Computed values

FePtCu2(100) surface in #119, d_slab = 5.5 Å; PBEsol+DMFT; largest local d moment surviving at long times in the paramagnet: 2.884 μ_B; largest instantaneous d-shell magnetic moment: 2.974 μ_B
IrAl3(001) surface in #63, d_slab = 16.9 Å; vdW-DF2; DOS within ~0.2 eV of EF: 0.317 states/eV per atom
CdB2GeO6 in #148, substitutional Zn on the Cd site, 1-in-4 replacement; r2SCAN; lattice parameter a: 4.671 Å; length of lattice vector c: 15.03 Å; average of the 6 shortest interatomic distances from the doping site: 2.205 Å; change in cell volume per atom: -2.352 %
Pd8As2P(100) surface in #12, d_slab = 6.7 Å; optB88-vdW (remark: doubtful: it includes the strain energy of another functional's geometry); surface energy: 1.2 J m⁻²
BiAlO3(001) surface in #54, d_slab = 4.9 Å; HSE06; calculated VBM–CBM gap: 3.6 eV
YRuO3 in Pnma; MACE-MPA-0 (machine-learned potential); ΔHf: -2.3 eV per atom
Mg3LaAl8 in #156, substitutional Ge on the Al site (site 1 of 4), 12.5% Ge-doped; r2SCAN+SOC; DOS within ~0.4 eV of EF: 0.414 states/eV per atom
Sr2Au3Ga6(10-10) surface in #189, d_slab = 6.8 Å; PBEsol; DOS within ~0.2 eV of EF: 0.397 states/eV per atom
U2Ni2In(100) surface in #127, d_slab = 3.7 Å; PBEsol; average nearest-neighbour interatomic distance: 2.545 Å; z_max − z_min of the slab's atomic positions: 2.035 Å; minimum atomic pair distance r_min: 2.530 Å
Y2Zn3Ge in Fmmm, neutral Ge vacancy, 36-atom cell, from the pure elements; optPBE-vdW (remark: doubtful: it includes the strain energy of another functional's geometry); formation energy E_f: 2.3 eV
Ba3MnSn2O9 in #164, substitutional Pb on the Sn site, 1-in-4 replacement; PBEsol; substitution energy E_sub: 2.8 eV
CsCo2S2(100) surface in #139, d_slab = 5.6 Å; r2SCAN; DOS within ~0.2 eV of EF: 0.681 states/eV per atom; spin polarization near EF: -25.60 %; largest local magnetic moment (spin contribution): 1.349 μ_B
wolframite-type MgWO4 in #13, substitutional In on the W site, 1-in-4 replacement; r2SCAN+rVV10; substitution energy E_sub: 9.2 eV
TmSeO3Cl(010) surface in #62, d_slab = 6.9 Å; TM; calculated VBM–CBM gap: 0.6 eV
ScCoPdZn in #216; r2SCAN+rVV10; DOS within ~0.4 eV of EF: 0.452 states/eV per atom
InGa3As2Sb2 in #8; HSE06; calculated VBM–CBM gap: 0.3 eV
ScGaO3 in #146, neutral native Sc interstitial, vs. pure elements, 40 atoms/cell; r2SCAN (remark: doubtful); formation energy E_f: 1.1 eV
TaIrCoAl in #160; PBEsol+SOC; largest local magnetic moment (spin contribution): 1.266 μ_B; max. abs. orbital moment on a single atom: 0.061 μ_B
In2TeS, F substituting for S in a sheet, 1 in 9; HSE12 (remark: doubtful); work function: 4.6 eV
CdSe in #160, neutral Li at an interstitial site, 24-atom supercell, Se-rich conditions; r2SCAN-L (remark: doubtful: it includes the strain energy of another functional's geometry); formation energy E_f: 0.0 eV
Pt2ZnGa2(100) surface in #127, d_slab = 13.9 Å; r2SCAN; average nearest-neighbour interatomic distance: 2.537 Å; z_max − z_min of the slab's atomic positions: 12.72 Å; minimum atomic pair distance r_min: 2.491 Å
MgCdHf2Ti2O10 in #8; LDA (remark: doubtful); electron band mass: 4.20 mₑ
Mn11Si5 in Pm-3m, neutral Mn-on-Si antisite (site 3 of 3), 32-atom cell; PBEsol+DMFT; largest local d moment surviving at long times in the paramagnet: 2.268 μ_B; largest instantaneous d-shell magnetic moment: 2.731 μ_B
Hf3AlN2 in #194, substitutional Ge on the Al site, 1-in-8 replacement; r2SCAN; DOS within ~0.4 eV of EF: 0.291 states/eV per atom